{"formula": "FeCo2Ge4", "sg": "C2/m, #12", "case": "(001) in-plane biaxial strain of +2.4%, no out-of-plane cell relaxation", "xc": "PBEsol+DMFT", "largest local d moment surviving at long times in the paramagnet [μB]": 0.405, "largest instantaneous d-electron local moment [μB]": 1.696, "quasiparticle mass renormalisation": 1.624}
{"formula": "Ga2AlAsP2", "sg": "C222_1, #20", "xc": "HSE06@PBE", "theoretical min. direct gap [eV]": 2.135}
{"formula": "C12H12N2Te2", "sg": "P-1, #2", "xc": "RS-DDH", "theoretical min. direct gap [eV]": 3.196}
{"formula": "Sc2TaVO8", "sg": "Amm2, #38", "xc": "mBJ", "remark": "doubtful", "electron band mass [m_e]": 2.44}
{"formula": "ordered Hf0.5Ti0.5O2", "sg": "P-42_1m, #113", "case": "ε_biax = +0.8% in the (001) plane", "xc": "DFT (PBEsol)", "strain energy [meV per atom]": 1.455, "mean in-plane stress (negative in compression) [GPa]": 2.877}
{"formula": "V6CrRu", "sg": "Cmmm", "case": "at 5 GPa", "xc": "optB86b-vdW", "average DOS within approximately ±0.2 eV of the Fermi level [states/eV per atom]": 1.049}
{"formula": "Ba3P2O2S6", "sg": "P-3m1, #164", "xc": "hybrid DFT (HSE06)", "theoretical min. direct gap [eV]": 3.154}
{"formula": "Sr6CSeCl6", "sg": "P4/mmm, #123", "xc": "WC", "remark": "without LO-TO splitting", "highest Γ-point phonon frequency [cm^-1]": 452}
{"formula": "InAl2Sb3", "sg": "Imm2, #44", "xc": "DFT (LDA)", "electron band mass [m_e]": 0.04}
{"formula": "cubic BaFeO3", "sg": "Pm-3m, #221", "case": "uniaxially strained by +2.4% along [111]", "xc": "SCAN", "theoretical E_gap [eV]": 0.00}
{"formula": "SrZrSb", "sg": "I4/mmm", "case": "+2.4% biaxial strain in the (001) plane", "xc": "LDA (VWN)", "theoretical E_gap [eV]": 0.00}
{"formula": "Sn2Te2Se", "sg": "Cmc2_1, #36", "case": "uniaxially strained by -0.75% along [100]", "xc": "PET-MAD-S 1.6 (machine-learned potential)", "cell volume per atom [A^3/atom]": 30.7}
{"formula": "SrIn6Zn4", "sg": "P-6m2, #187", "xc": "hybrid DFT (HSE06)", "theoretical E_gap [eV]": 0.00}
{"formula": "Y3Ru2Al", "sg": "P4/mmm, #123", "xc": "PET-OMat-S (machine-learned potential)", "remark": "without LO-TO splitting", "highest Γ-point phonon frequency [cm^-1]": 228}
{"formula": "KHI2", "sg": "R-3m, #166", "xc": "PET-OMat-S+D3(BJ) (machine-learned potential)", "lowest zone-center optical phonon frequency (negative if imaginary) [cm^-1]": 41.73}
{"formula": "W2MoCo3", "sg": "Pmm2, #25", "case": "(010) in-plane biaxial strain of +2.4%, no out-of-plane cell relaxation", "xc": "HISS", "strain energy [meV per atom]": 27.90, "mean in-plane stress (negative in compression) [GPa]": 13.49}
{"formula": "Y2BiO2", "sg": "I4/mmm, #139", "case": "uniaxially strained by +3.6% along [100]", "xc": "DFT (PBEsol)", "remark": "doubtful", "strain energy [meV per atom]": 6.263}
{"formula": "PtCuGaZn", "sg": "F-43m", "case": "on the lattice of PtCuGaAl", "xc": "hybrid DFT (HSE06)", "average DOS within approximately ±0.2 eV of the Fermi level [states/eV per atom]": 0.230, "mean magnitude of the group velocity on the Fermi surface [10⁵ m/s]": 13.72}
{"formula": "Sc2BiSbO6", "sg": "R3, #146", "xc": "DFT (PBEsol)", "E_f [eV atom⁻¹]": -2.46}
{"formula": "CoAu2Al2", "sg": "I4/mmm, #139", "xc": "DFT (PBEsol)", "average DOS within approximately ±0.2 eV of the Fermi level [states/eV per atom]": 0.937, "spin polarisation in the vicinity of the Fermi level [%]": -60.85, "largest on-site spin moment [μB]": 1.757}
{"formula": "MnO", "sg": "R-3m", "xc": "PBEsol+U", "magnetic moment [μB per atom]": 0.00}
{"formula": "FeGa4Al", "sg": "I4/mcm, #140", "case": "uniaxially strained by +3% along [110]", "xc": "DFT (PBEsol)", "magnetic moment [μB per atom]": 0.08}
{"formula": "calcium nickel nitride", "sg": "P4_2/mmc, #131", "xc": "PET-OMat-S (machine-learned potential)", "Voigt–Reuss–Hill shear modulus [GPa]": 57.41, "E_VRH [GPa]": 146.7, "elastic stiffness constant C11 [GPa]": 292.9, "elastic stiffness constant C12 [GPa]": 56.99, "elastic stiffness constant C13 [GPa]": 48.63, "elastic stiffness constant C33 [GPa]": 148.2}
{"formula": "Mg3Al2P4", "sg": "C2/c, #15", "case": "at 6 gigapascals", "xc": "optB86b-vdW", "median optical excitation energy [eV]": 4.461}